Computed values

According to HSE06, AcKS2 (No. 227) has a calculated least direct gap of 3.56 eV.
According to Boltzmann equation in PET-MAD, on a structure that the potential relaxed and DFT didn't, AgCsHg3O4 (No. 100) (temperature: 300) has a share of the lattice thermal conductivity that is tunnelling between modes at 300 K by the Boltzmann equation in a learned potential of 33 %, a share of the heat-carrying phonons' scattering that is by four-phonon collisions at 300 K by the Boltzmann equation in a learned potential of 22 % and a free path beyond which half of the heat is carried at 300 K by the Boltzmann equation in a learned potential of 3.3 nm.
According to HSE06 with spin-orbit coupling, cubic perovskite I3RbSn has a band gap by HSE06 with spin-orbit coupling of 0.03 eV, an inversion energy by HSE06 (negative if inverted) of 0.03 eV and a topological band gap by HSE06 of 0.00 eV.
According to r2SCAN+rVV10, Ga2GePbS6 (No. 1) has a net magnetic moment of 0.0 μB/atom.
According to r2SCAN+U, AlCo2LiO4 (No. 65) has a volume of 9 Å³/atom.
At the r2SCAN+rVV10 level, IrSeBr (F-43m) shows a mean electron effective mass of 0.45 m_e.
At the HSE06 level, AlF4Li (No. 15) shows a calculated least direct gap of 9.91 eV.
According to r2SCAN, AsHSr (No. 160) has a volume of 22 Å³/atom.